DFT results

rev-vdW-DF2 predicts that Mo(PF₃)₆* on Si-terminated tetragonal MoSi₂(112) with H* preadsorbed at 2.4 nm⁻² (simulation cell of 1.65 nm² in the surface plane) has a longest molybdenum-phosphorus bond length in the adsorbate of 2.38 Å and a longest fluorine-phosphorus bond length in the adsorbate of 1.58 Å.